First-principles data

Compound, System, Functional, Remark, ¹⁷O C_Q [MHz]
amorphous InGaZnO4 (cooled at 270 K/ps), "O atom (bonded to 1 In and 2 Ga; 2.26 Å from the defect) at an O vacancy (charge 0; the missing O was bonded to 1 In, 1 Ga and 2 Zn; nearest metals Ga at 1.5 Å, Zn at 1.8 Å, In at 2.3 Å, Zn at 2.6 Å and Ga at 3.4 Å)", HSE06 on r²SCAN geometries, "such values missed their lab check; a learned potential made the glass; the structure isn't a minimum in HSE06; includes a lasting rearrangement of the glass; the sign means little, as η is near 1", 5.57